## Ti2Mo2C3 (C2/m)
r²SCAN results
London penetration depth without defects in r2SCAN, with any correction for spin-orbit coupling: 57 nm
coherence length without defects in r2SCAN, with any correction for spin-orbit coupling: 2547 nm
product of λ and the phonons' mean square energy in r2SCAN, with any correction for spin-orbit coupling: 716 meV²
logarithmic mean energy of the phonons that couple in r2SCAN, with any correction for spin-orbit coupling: 32.3 meV

## cubic O₁₂Sr₃Ta₄ (No. 229)
r²SCAN results
contrast of the reflectance between polarisations at 633 nm: 0 points
redness a* less yellowness b*: 55.9

## orthorhombic InSn₃Y₂ (No. 38)
optB86b-vdW results
formation energy: -0.62 eV per atom

## tetragonal Fe₂Ge₂Ho (No. 139), compare: elements
GGA-PBEsol results
remark: 4f levels left out
volume in PBEsol: 15.32 Å³ per atom
formation energy in PBEsol: -0.518 eV per atom

## FeZrSbO6 (P21/c)
r²SCAN, with HSE06's ε∞ results
highest vibration at Γ, with the longitudinal shift: 786 cm⁻¹
largest principal refractive index: 2.17

## BaYAgTe3 (Cmcm)
AMSET (on HSE06's bands) results
mobility of electrons in the photodiode: 26.8 cm²/(V s)
mobility of holes in the photodiode: 49.2 cm²/(V s)

## tetragonal Ba₂Nb₄O₉Ta (No. 123)
r²SCAN results
spin polarisation of the current, negative for the minority spin: 0.00 %
lowest plasma frequency of any direction: 0.87 eV
highest plasma frequency of any direction: 3.69 eV
resistivity times mean free path: 31.5 10⁻¹⁶ Ω m²
resistivity times mean free path, along the best axis: 21.7 10⁻¹⁶ Ω m²
resistivity times mean free path, along the worst axis: 325.9 10⁻¹⁶ Ω m²

## monoclinic GeLa₄SbTe₂ (No. 10)
GGA-PBEsol results
volume: 32.3 Å³ per atom